{"formula": "cubic CoIr2S4", "sg": "Fd-3m, cubic", "xc": "r²SCAN", "net magnetization [μB per atom]": 0.00}
{"formula": "CdI2-type magnesium bromide", "xc": "G0W0 from r2SCAN, before the exciton", "theoretical G0W0 band gap without excitonic effects [eV]": 7.12}
{"formula": "Cu3VO4", "sg": "I-42m", "xc": "r2SCAN+rVV10", "mass per unit volume [g cm⁻³]": 5.59, "decomposition energy ΔEd (compound minus competing phases) [meV atom⁻¹]": 67, "cohesion energy [eV per atom]": 4.95}
{"formula": "hexagonal Th7Co3", "sg": "P6_3mc, hexagonal", "xc": "LDA", "net magnetization [μB per atom]": 0.00}
{"formula": "trigonal UPtAsH", "sg": "P3m1, trigonal", "xc": "r²SCAN", "maximum atomic magnetic moment μ_max [Bohr magnetons]": 2.23, "Js [T]": 0.00, "unsigned degree of spin polarisation at EF [%]": 0.0, "ferromagnetic stabilization energy relative to the lowest competing magnetic order [meV per magnetic atom]": -5.4}
{"formula": "rhombohedral MoI3 (molybdenum triiodide)", "sg": "R-3, rhombohedral", "xc": "r2SCAN+rVV10", "net magnetization [μB per atom]": 0.00}
{"formula": "monoclinic Li4AlNbO6", "sg": "C2, monoclinic", "xc": "r²SCAN", "average volume per atom [A^3/atom]": 8.8}
{"formula": "rhombohedral lanthanum orthoferrite", "case": "element: Fe", "xc": "PBEsol+U+V (U and V by linear response)", "maximum local magnetic moment (PBEsol+U+V) [Bohr magnetons]": 3.88}
{"formula": "rhombohedral Mn4Co3Al", "sg": "R3m, rhombohedral", "xc": "r²SCAN", "mass per unit volume [g cm⁻³]": 7.25, "cohesion energy [eV per atom]": 4.09, "total DOS at the Fermi energy [per eV per atom]": 0.35}
{"formula": "trigonal Cs2LiIrCl6", "sg": "P-3m1, trigonal", "xc": "HSE", "theoretical electronic band gap [eV]": 3.56}
{"formula": "AgZrCl7", "sg": "C2/m", "xc": "r2SCAN+rVV10", "average volume per atom [A^3/atom]": 25.9}
{"formula": "monoclinic Ba2Mn2O5", "sg": "C2, monoclinic", "xc": "a study of an altermagnet's splitting in HSE06 (with r2SCAN's k-mesh correction)", "remark": "from a coarse k-mesh", "average altermagnetic splitting ⟨ΔE⟩ from HSE06 [eV]": 0.049}